DFT results

tetragonal Cu4GaNi15(115) surface [#123] | r2SCAN | oxygen adsorption energy calculated with the r²SCAN functional -0.30 eV